compound	space group	case	method	remark	result	observed
Hf$_{2}$YRbO$_{6}$	P2/m, #10	-	r2SCAN0	without LO-TO splitting	highest phonon wavenumber at q = 0 (without LO–TO splitting) 760 1/cm	-
Y2NS	R-3m	-	r²SCAN	-	photon-energy span of the optically clear window above the lowest-lying plasmon mode 0.00 eV; energy width of the hyperbolic regime 0.23 eV; metric chroma (C*) 46; color coordinate L* 59; color coordinate a* 22; b* 40	-
Bi$_{3}$SnSb$_{6}$	R$\bar{3}$m, #166	-	r2SCAN+rVV10, from the Fermi surface	-	average Drude plasma frequency 1.79 eV	-
NiSmB$_{4}$ (021)	Cmmm, #65	no spin	r²SCAN	-	E$_{surf}$ 1.9 J m-2	-
ScGa2RhO6	R-3m	-	G₀W₀@r2SCAN (with r2SCAN's spin-orbit coupling added)	-	computed lowest direct energy gap at the G0W0 level including spin–orbit interaction 3.06 eV; computed ΔE$_{g}$ (direct minus fundamental, SOC-corrected G0W0) 0.09 eV	-
PbNiPrH$_{2}$	P6$_{3}$/mmc, #194	-	r²SCAN	-	compression modulus 86 GPa	-
Ag2ZnGeTe4	I-4	-	r2SCAN+rVV10	-	compression modulus 49 GPa	-
Mg$_{2}$GeTe$_{4}$	I$\bar{4}$2m, #121	-	r²SCAN	-	theoretical density 4.25 g/cm³; energy relative to competing phases 40 meV atom⁻¹; E$_{coh}$ 2.92 eV/atom	-
AuGe	Pmma, #51	-	r²SCAN	-	net transport spin polarization along the majority-spin direction 0.00 %; lowest plasma frequency ω$_{p}$ along any direction 1.06 eV; ħω_p (largest principal component) 4.64 eV; electron mean free path–resistivity product λρ_0 32.5 10⁻¹⁶ Ω m²; (ρλ)_min (best transport axis) 19.3 10⁻¹⁶ Ω m²; resistivity times electron mean free path along the axis where the product is largest 260.1 10⁻¹⁶ Ω m²	-
GaAgTeS	Pna2$_{1}$, #33	-	r²SCAN	-	theoretical density 5.44 g/cm³; energy relative to competing phases 37 meV atom⁻¹; E$_{coh}$ 3.18 eV/atom	-
dititanium nitride	R$\bar{3}$m, #166	-	r2SCAN+D3	-	magnetic moment 0.0 μ_B/atom	-
Ni$_{7}$Co$_{3}$ (100)	C2/m, #12	-	r²SCAN	-	E$_{surf}$ 2.5 J m-2	-
ZnMgF$_{4}$	I$\bar{4}$m2, #119	-	DD-r2SCANH with spin-orbit coupling	-	computed VBM–CBM gap 11.1 eV	-
behierite (tantalum orthoborate)	-	temperature: 300	Boltzmann equation in the hybrid HSE06	-	average κ$_{L}$ at 300 K (HSE06, BTE) 48.43 W/mK; LTC in the most thermally resistive direction at 300 K from the phonon Boltzmann equation at the HSE06 level 44.77 W/mK; HSE06 Boltzmann-transport lattice thermal conductivity anisotropy (highest/lowest direction) at 300 K 1.25; mean relative phonon linewidth at 300 K (BTE, HSE06) 0.62 %; relative weight of the Wigner coherence term in κ$_{lat}$ at 300 K (BTE with the HSE06 hybrid functional) 0.94 %	-
Ir$_{2}$V$_{2}$Ge$_{9}$	Imm2, #44	-	r²SCAN	-	ΔE$_{f}$ -0.2 eV/atom	-
NbTl$_{2}$S$_{2}$	P6$_{3}$/mmc, #194	-	r2SCAN, for the best-conducting or the mean polarisation	above a zero of ε1 at 2.43 eV that is too damped to count	ħω_p of the lowest plasmon (most conductive polarisation or polarisation average) 4.08 eV	-
TaDy$_{2}$LiO$_{6}$	P2$_{1}$/c, #14	-	r2SCAN+rVV10	-	mean atomic volume 12 A^3/atom	-
BeNaP	P6$_{3}$/mmc, #194	-	ensemble Monte Carlo (on r2SCAN's valleys corrected by HSE06)	still rising where the simulation ends	peak drift velocity v$_{p}$ of electrons 1.07 10⁷ cm/s	-
OsGe2	C2/m	(10-1) surface	r²SCAN	-	vacuum work function 4.7 eV	-
LiNbO3-type manganese metatitanate	-	-	r2SCAN+U	-	compression modulus 172 GPa	bulk modulus = 158 GPa (LiNbO3 type, MnTiO3 II)
CsAlO2	Fd-3m	(110) surface	r²SCAN	-	E$_{surf}$ 1.1 J m-2	-
SnGeTe2	R-3m	-	r²SCAN	-	theoretical density 5.82 g/cm³; energy relative to competing phases 45 meV atom⁻¹; E$_{coh}$ 3.03 eV/atom; total DOS at the Fermi energy 0.08 per eV per atom	-
TiAl9	Cmmm	(041) surface	r²SCAN	-	vacuum work function 4.1 eV	-
HgMg$_{2}$	I4/mmm, #139	-	r²SCAN	-	magnetic moment 0.0 μ_B/atom	-